Computed values

bare GaN(10-10), surface Ga atom (bonded to 3 N, and to Cl of the adsorbate; 0.1 Å below the adsorbate-free surface's top heavy atom; Ga-N 1.82 to 1.94 Å, Ga-adsorbate Cl 2.31 Å; one of 2 alike) beside intact adsorbed Si2Cl6, coverage 1.01 per nm²
functional: HSE06 ΔSCF on r²SCAN+rVV10 geometries
remark: its lab check passed, but had no case like this; partly dissociated, with a bond stretched by over 18%; at best metastable, as a reacted form is lower
core-level Ga 2p3/2 binding-energy shift (relative to the substrate's own line): 0.28 eV

clean β-Ga₂O₃(010) slab, surface Ga atom (bonded to 3 O, and to F of the adsorbate; 0.2 Å below the adsorbate-free surface's top heavy atom; one of 2 alike) beside reacted MoF6 (split into F4Mo (on Ga and O) and 2 × F (on Ga)), coverage = 0.73/nm2
functional: HSE06 ΔSCF on r²SCAN+rVV10 geometries
remark: its lab check passed, but had no case like this; the surface is metastable, as it has a lower form; other products may be lower
core-level Ga 2p3/2 binding-energy shift (relative to the substrate's own line): 0.26 eV